First-principles data

1. bare GaAs (110) substrate, surface As atom (bonded to 3 Ga, and to B of the adsorbate; 0.3 Å below the adsorbate-free surface's top heavy atom) beside intact adsorbed BCl3, adsorbed at an areal density of 0.74/nm²: r2SCAN ΔSCF on r2SCAN+rVV10 geometries (remark: its lab check passed, but had no case like this; its calibration, in a metal, may not carry over) As 3d5/2 binding energy (referenced to the vacuum level of the adsorbate-free surface, calibrated to one measured line) 46.17 eV